Calculated properties

[r2SCAN] a-InGaZnO4 obtained at a quenching rate of 270 K ps⁻¹, O atom (bonded to 2 Ga and 1 Zn; to 2 Ga and 2 Zn without the defect; 3.54 Å from the defect) at an O vacancy (charge +2; the missing O was bonded to 1 In and 2 Zn; nearest metals Zn at 2.6 Å, Zn at 2.7 Å, In at 3.1 Å, Zn at 3.5 Å and Ga at 3.6 Å) (remark: such values missed their lab check; a learned potential made the glass; includes a lasting rearrangement of the glass): C_Q (e²qQ/h) of ¹⁷O = 4.84 MHz, electric field gradient asymmetry parameter = 0.83